Formula; Space group; Theory; Result
AsGe3Te4; Imm2, no. 44; r2SCAN+rVV10; "nearest neighbours (Ge–Te) 2.79 Å; nearest neighbours (As–Te) 2.95 Å"
strontium gallium phosphide (SrGaP); Pnma, no. 62; DFT (r2SCAN); "nearest neighbours (Ga–P) 2.45 Å; nearest neighbours (Sr–P) 3.00 Å"
LaRhCuAl2; P4/nmm; DFT (r2SCAN); "nearest neighbours (Rh–Al) 2.46 Å; nearest neighbours (Cu–Al) 2.52 Å; nearest neighbours (La–Rh) 3.27 Å"
Ca-Mg-Ag compound Ca3MgAg4; P4/mmm, no. 123; DFT (r2SCAN); "nearest neighbours (Ca–Ag) 3.04 Å; nearest neighbours (Mg–Ag) 3.04 Å"
Cs2PbO2; P-1; r2SCAN+rVV10; "nearest neighbours (Pb–O) 2.11 Å; nearest neighbours (Cs–O) 2.86 Å"
V2CoIr5; Pbam; DFT (r2SCAN); "nearest neighbours (V–Ir) 2.58 Å; nearest neighbours (Co–Ir) 2.60 Å"
barium calcium telluride (Ba3CaTe4); Cmmm, no. 65; r2SCAN+rVV10; "nearest neighbours (Ca–Te) 3.31 Å; nearest neighbours (Ba–Te) 3.43 Å"
strontium calcium oxide (Sr5CaO6); C2/m, no. 12; DFT (r2SCAN); "nearest neighbours (Ca–O) 2.48 Å; nearest neighbours (Sr–O) 2.54 Å"